r²SCAN predicts that C on O's site next to interstitial Ga in β-Ga2O3 in C2/m (charge +3, at a 3-fold site of O, C1 symmetry, further mode above the host's phonon bands: the only one, largest on an O with 3 Ga as neighbours) has a harmonic vibrational wavenumber of 857 cm^-1. r2SCAN+rVV10 gives the band of the scissor of SiH2 bonded to N and O (one mode per cell) at the reacting site after the step O-SiMe3* + SiH2(NEt2)2 → O-SiH2(NEt2)* + SiMe3(NEt2) (earlier: SiMe3(NMe2) binds at O-H and loses NMe2 as HNMe2) on α-cristobalite SiO2(101) surface with 4.9 single silanol groups per nm² (in-plane cell area of 1.6 nm²) (remark: such values missed their lab check in r2SCAN+rVV10; the product may have lower forms) an ω_harm of 971 cm^-1. PBEsol predicts that the band of the C-C stretch of CH3 bonded to C (mixed with the C-C stretch of CH2 bonded to C and Si; one mode per cell) at the reacting site after the step O-H* + Si(nPr)Cl3 → O-Si(nPr)Cl2* + HCl on surface-hydroxylated α-Al2O3(0001) with bridge-bonded OH at an areal density of 15.3 nm⁻² (in-plane cell area of 1.4 nm²) (remark: such values missed their lab check in r2SCAN+rVV10; the product may have lower forms) has an ω_harm of 1033 cm^-1. r2SCAN+rVV10 gives the band of the Al-N stretch of NH2 bonded to Al (one mode per cell) on AlN(10-10) surface with each top-layer Al capped by one NH2 and each top-layer N by one H (in-plane cell area of 0.9 nm²) an ω_harm of 766 cm^-1. rev-vdW-DF2 predicts that the band of the antisymmetric Si-Cl stretch of Cl bonded to Si (one mode per cell) at the reacting site after the step SiH2Cl2(g) → SiHCl2* + H* (at an adatom and the nearest rest atom (bare Si and bare Si)) on clean Si(111)-2×2 with adatoms (in-plane cell area of 1.5 nm²) (remark: the product may have lower forms) has an ω_harm of 537 cm^-1. rev-vdW-DF2 gives the band of the Si-N stretch of NH bonded to Ru and Si (one mode per cell) at the reacting site after the step N-H* + RuCp2 → N-Ru(C5H5)* + CpH on β-Si3N4(0001) with NH2 and NH coverages of 6.0 and 6.0 nm⁻² (in-plane cell area of 1.5 nm²) (remark: such values missed their lab check in r2SCAN+rVV10; the product may have lower forms) an ω_harm of 860 cm^-1. rev-vdW-DF2 predicts that the band of the O-H stretch of hydrogen-bonded OH bonded to two Hf (4 modes per cell) on HfO2(001) (monoclinic, hydroxylated, 7.6 bridging OH/nm²) (in-plane cell area of 1.1 nm²) (remark: such values missed their lab check in r2SCAN+rVV10) has an ω_harm (intensity-weighted mean) of 3245 cm^-1. HSE06 at r2SCAN's lattice gives a scandium-for-silicon substitution paired with a magnesium-for-silicon substitution (ScSi–MgSi) in 4H-silicon carbide in #186 (4H polytype, charge -1, Cs symmetry, local vibrational mode: the highest of 3, mostly of atoms other than the defect's Mg, in a phonon gap) (remark: its lab check passed, but had no case like this; the ground state's spin is unsure) a harmonic vibrational wavenumber of 714 cm^-1. RPBE predicts that O on Se's site next to a vacancy of W in 2H-WSe2 in P63/mmc (2H polytype, at the measured lattice, charge -3, Cs symmetry, local vibrational mode: the 2nd highest of 4, an asymmetric W-O-W stretch) has a harmonic vibrational wavenumber of 455 cm^-1. RPBE at r2SCAN's lattice predicts that a nitrogen-for-oxygen substitution paired with a magnesium-for-hafnium substitution (NO–MgHf) in HfZrO4 (HZO) in #7 (polar orthorhombic phase, Hf and Zr in alternate (001) planes, charge +3, at a 3-fold site of O, C1 symmetry, local vibrational mode: the highest of 3) (remark: its lab check passed, but had no case like this) has a harmonic vibrational wavenumber of 1241 cm^-1. r2SCAN+rVV10 gives the band of the rock of CH3 bonded to C (mixed with the twist of CH2 bonded to C and Zn; the highest in wavenumber of 5 such; one mode per cell) at the reacting site after the step ZnEt2 → ZnEt* + Et* on bare Mo(110) (1.1 nm² cell) (remark: such values missed their lab check in r2SCAN+rVV10; the product may have lower forms) an ω_harm of 1235 cm^-1 and a harmonic frequency ω of the deuterated analog (D for H) of 970 cm^-1. RPBE at r2SCAN's lattice predicts that a sulfur-for-phosphorus substitution paired with a beryllium-for-indium substitution (SP–BeIn) in InP (indium phosphide) (charge 0, C3v symmetry, local vibrational mode: the 3rd highest of 6, mostly of atoms other than the defect's Be, 2-fold degenerate, in a phonon gap) (remark: its lab check passed, but had no case like this) has a harmonic vibrational frequency (64-site supercell, single k-point) of 251 cm^-1. rev-vdW-DF2 predicts that the band of the antisymmetric deformation of CH3 bonded to Ga (2 modes per cell) at the reacting site after the step O-GaMe2* + H2O → O-GaMe(OH)* + CH4 (earlier: GaMe3 binds at O-H and loses Me as CH4) on amorphous InGaZnO4 surface with 6.9 OH groups per nm² (in-plane cell area of 1.2 nm²) (remark: such values missed their lab check in r2SCAN+rVV10; one small patch, and a learned potential made the glass; the product may have lower forms) has an ω_harm (intensity-weighted mean) of 1406 cm^-1. PBEsol at r2SCAN's lattice gives Ca on Ga's site next to Si on Ga's site in wurtzite GaN in P63mc (charge 0, C1 symmetry, local vibrational mode: the 2nd highest of 9, mainly a stretch of N-Si) a harmonic vibrational wavenumber of 771 cm^-1. r2SCAN+rVV10 gives the band of the bend of CH bonded to two C and Ru (the 3rd highest in wavenumber of 7 such; 2 modes per cell) at the reacting site after the step RuCp2 → Ru(C5H5)* + C5H5* on bare Ru(0001) (1.0 nm² cell) (remark: such values missed their lab check in r2SCAN+rVV10; the product may have lower forms) an ω_harm (intensity-weighted mean) of 1257 cm^-1 and a harmonic frequency ω of the deuterated analog (D for H) of 984 cm^-1. PBEsol at r2SCAN's lattice predicts that Si on La's site next to a vacancy of O in hexagonal La2O3 in P-3m1 (charge +1, at a 4-fold site of O, C1 but nearly Cs symmetry, local vibrational mode: the 2nd highest of 3) (remark: its lab check passed, but had no case like this) has a harmonic vibrational wavenumber of 660 cm^-1.